DFT results

Task: estimate the RPBE//rev-vdW-DF2 result for CH₂N(ads) on Si-terminated WSi₂(112), tetragonal phase (remark: the same calculation in rev-vdW-DF2 missed its lab check).
Answer: formation energy (against CH4(g), NH3(g) and H2(g)) 1.59 eV

Q: What does HSE06 ΔSCF on r2SCAN geometries give for an O atom (neighbours Ga at 1.85 Å (which has 4 O), In at 2.06 Å (4 O), In at 2.10 Å (4 O); 2.82 Å from the defect) at an O vacancy holding one H (charge -1; as H on metal; the missing O was bonded to 1 In and 2 Zn; nearest metals In at 1.7 Å, Zn at 1.8 Å, Zn at 1.9 Å, Zn at 2.5 Å and Zn at 3.2 Å) in low-density a-InGaZnO₄ (ρ = 5.24 g/cm³) (remark: not checked against measurements; a learned potential made the glass; metals trap two of the electrons, and in HSE06 such forms are almost never as stable as charge +1; without the cell's charged background, about 0.2 eV higher per unit of positive charge)?
A: The core-level O 1s binding-energy shift (relative to its element's mean in the defect-free film) is 0.33 eV.

Task: estimate the rev-vdW-DF2 result for SiCl₂N(CH₃)₂ adsorbed on C54-TiSi₂(111) with Si termination (remark: this method missed its lab check).
Answer: formation energy (against CH4(g), NH3(g), SiH4(g), HCl(g) and H2(g)) -1.59 eV

Q: What does LDA on r2SCAN geometries give for the coherent twin boundary on (111) in InAs (indium arsenide) (F4̄3m) (twin related by rotation about the plane normal, not by reflection)?
A: The step in an electron's potential energy across the fault (going towards the cation face) is 0.008 eV.

Task: estimate the scalar-relativistic ωB97M-V result for an isolated pair of neutral Cu and Pd atoms (lowest electronic state found, relative to the separate atoms) (remark: not checked against measurements).
Answer: interaction energy (0.3 Å apart) 8416.1 eV, interaction energy (0.35 Å apart) 5652.9 eV, interaction energy (0.4 Å apart) 3918.5 eV, interaction energy (0.45 Å apart) 2816.9 eV, interaction energy (0.5 Å apart) 2053.2 eV and interaction energy (0.6 Å apart) 1068.2 eV

Q: What does r2SCAN+rVV10 give for the etch reaction HfO2(s) + 4 Hacac(g) → Hf(acac)4(g) + 2 H2O(g) of bulk HfO2 (P21/c)?
A: The overall reaction energy per atom removed is -0.03 eV.

Task: estimate the optB88-vdW//rev-vdW-DF2 result for CH₃CH(CH₃)NH₂* → CH₃C(CH₃)NH₂* + H* on Rh(111) (remark: not checked against measurements).
Answer: reaction energy (each species adsorbed separately) -0.03 eV

Task: estimate the r2SCAN+rVV10 result for wurtzite GaN co-doped with Zn (16.7% of cation sites) and Zr (16.7% of cation sites) ((0001) thin film under +2% biaxial strain, one quasirandom Ga₃₂Zn₈Zr₈N₄₈ supercell).
Answer: mean Born effective charge of N (perpendicular to c) -2.81 e and mean Born effective charge of N (along c) -3.00 e

Q: What does optB88-vdW//rev-vdW-DF2 give for the reaction Ta(CH3O)* + H* → Ta* + CH3OH* on N-terminated ε-TaN(10-11) (remark: the same calculation in rev-vdW-DF2 missed its lab check; only an estimate, as no saddle converged)?
A: The activation barrier from the separately adsorbed reactants is 3.15 eV.

Q: What does r2SCAN give for tetragonal (P42/nmc) ZrO2 with Ge on 6.25% of the cation sites (clamped to the polar phase's (111) plane at -2% biaxial strain, in its own lowest orientation, one quasi-random Zr30Ge2O64 cell) (remark: not checked against measurements; the tetragonal cell is distorted, and is tetragonal only on average)?
A: The mean optical permittivity is 4.97.

Q: What does PBEsol give for the [112̄] symmetric tilt Σ33(714) GB in body-centred cubic Nb (remark: the same calculation in r2SCAN missed its lab check)?
A: The grain boundary energy is 1.352 J/m².

Task: estimate the ωB97M-V//ωB97X-D3(BJ) result for gaseous Mo(O)Me (name: methyloxomolybdenum).
Answer: ground-state spin multiplicity 4

Q: What does ωB97M-V//ωB97X-D3(BJ) give for gaseous Ge(NHMe)(NEtMe) (name: (ethylmethylamido)(methylamido)germanium)?
A: The N 2p share of the orbital emptied by vertical ionization is 78 %, the H 1s share of the orbital emptied by vertical ionization is 12 %, the C 2p share of the orbital emptied by vertical ionization is 6 % and the root-mean-square radius of the orbital emptied by vertical ionization is 1.9 Å.

Task: estimate the r2SCAN result for a Zn atom (bonded to 4 O; 3.07 Å from the defect) at an O vacancy holding one H (charge -1; as H on metal; the missing O was bonded to 3 In and 1 Zn; nearest metals In at 1.7 Å, Zn at 2.0 Å, Zn at 2.2 Å, Zn at 2.7 Å and Zn at 3.0 Å) in a-InZnO (In:Zn = 1:3) (remark: not checked against measurements; a learned potential made the glass; it may ionize in a larger cell; metals trap two of the electrons, and in HSE06 such forms are almost never as stable as charge +1; without the cell's charged background, about 0.2 eV higher per unit of positive charge; with the core hole its sign may differ).
Answer: initial-state Zn 1s binding-energy shift (relative to its element's mean in the defect-free film) -0.06 eV and initial-state Zn 1s binding-energy shift (relative to the same atom without the defect) -0.20 eV

Q: What does r2SCAN on r2SCAN+rVV10 geometries give for a surface Ru atom (bonded to 6 Al and 4 Ru, and to S of the adsorbate; 0.1 Å above the adsorbate-free surface's top heavy atom; one of 2 alike) beside intact adsorbed BuSH on bare (110) face of RuAl (areal coverage of 1.00 per square nanometer) (remark: at best metastable, as a reacted form is lower)?
A: The Bader charge of Ru (ground state) is -1.54 e and the Bader charge of Ru (with the core hole, counting its charge) is -1.41 e.

Q: What does DD-PBE0 on HSE06 geometries give for chromium substituting for indium in bixbyite indium oxide (Ia3̄) (charge +1, spin 1, on the In site with 6 O at a mean 2.19 Å, about C2 symmetry, nucleus: In with 6 O at 2.11 to 2.26 Å, 3.83 Å from the atom with the most spin, mean of 2 alike)?
A: The quadrupole coupling eQVzz/h of ¹¹⁵In is -155 MHz and the net spin on the atom (in its Voronoi cell) is 0.000 electrons.

Q: What does r2SCAN give for an O atom (bonded to 3 Ga; 2.79 Å from the defect) at an O vacancy holding one H (charge +1; as H on metal; the missing O was bonded to 3 Ga; nearest metals Ga at 1.7 Å, Ga at 1.8 Å, Ga at 2.2 Å, Ga at 3.5 Å and Ga at 3.5 Å) in a-GaZnO (Ga:Zn = 5:1) (remark: not checked against measurements; a learned potential made the glass; without the cell's charged background, about 0.2 eV higher per unit of positive charge; with the core hole its sign may differ)?
A: The initial-state O 1s binding-energy shift (relative to its element's mean in the defect-free film) is 0.57 eV and the initial-state O 1s binding-energy shift (relative to the same atom without the defect) is 0.55 eV.

Q: What does B3LYP-D4/C-PCM give for the Si–N bond-breaking reaction between H₂SO₄ and Si(NHSiH₃)₂(OH)-NHSiH₃ (silicon nitride in the cluster approximation) under aqueous conditions (with 3 extra water molecules treated explicitly, 1 mol L⁻¹ preassembled etchant, via an associative pathway) (remark: this method missed its lab check; ωB97M-V's Si-N barriers are far below those from measured etch rates)?
A: The Gibbs energy rise at 25 °C (between the two points that set ωB97M-V's barrier) is 20.7 kJ/mol.

Task: estimate the HSE06 on r2SCAN geometries result for an O atom (bonded to 2 In, 1 Ga and 1 Zn at 1.84 to 2.44 Å) in amorphous 2:2:1 indium-gallium-zinc oxide (quenched sample no. 8, free of defects) (remark: such values missed their lab check; a learned potential made the glass; the sign means little, as η is near 1).
Answer: quadrupole coupling C_Q of ¹⁷O 3.19 MHz

Q: What does PBEsol ΔSCF on r2SCAN+rVV10 geometries give for a Cl atom (in Cl4Mo; bonded to Mo, and to 3 Mo of the surface) of reacted MoCl5 (split into Cl4Mo (on Mo and O) and Cl (on Mo)) on (110) surface of molybdenum with a 2×1 superstructure of oxygen in threefold hollows at half-monolayer coverage (areal coverage of 0.89 per square nanometer) (remark: not checked against measurements; other products may be lower)?
A: The core-level Cl 2p3/2 binding-energy shift (relative to Cl bonded to H in gaseous HCl, after adding the adsorbate-free surface's work function) is -3.07 eV.

Q: What does r2SCAN+rVV10 give for H2 adsorbed on hydroxylated monoclinic ZrO2(-111), with 4.5 bridging OH per nm², carrying the product of O-H* + RuCp2 → O-Ru(C5H5)* + CpH (1.33 nm² cell) (remark: the precursor's own reaction is doubtful)?
A: The change in the cell's dipole moment on adsorption (positive if its positive end points outward) is 0.02 e Å, the zero-point correction to the adsorption energy is 0.08 eV and the harmonic entropy of adsorption (250 °C, 1 bar) is -87 J/(mol K).

Task: estimate the PBE0-D3(BJ)//ωB97X-D3(BJ) result for the gas-phase dissociative electron attachment e⁻ + Sc(MeCp)2 → Sc(MeCp) + MeCp⁻ (remark: not checked against measurements).
Answer: thermochemical threshold energy at 0 K 2.78 eV

Q: What does HSE06 give for a substitutional nitrogen impurity (N_O) in amorphous In-Ga-Zn-O of composition In:Ga:Zn = 5:1:6 (O site, defect-free cell: d(O–Zn) = 1.99, 2.12 Å, d(O–In) = 2.05, 2.31 Å) (remark: a learned potential made the glass; not checked against measurements, and a related check on crystals missed; one site in one model)?
A: The reaction energy of filling the O vacancy (negative if favourable) (from ½N2, charge 0 when empty and -1 when filled, Fermi level at the conduction band minimum) is 1.42 eV and the reaction energy of filling the O vacancy (negative if favourable) (from ½N2, charge +2 when empty and -1 when filled, Fermi level at the conduction band minimum) is 0.95 eV.

Q: What does HSE06 give for interstitial H in 2H-MoSe2 (P63/mmc) (remark: a charge may not be stable; not checked against measurements)?
A: The transition level above valence band (0/-1) is 1.41 eV and the transition level below conduction band (0/-1) is 0.00 eV.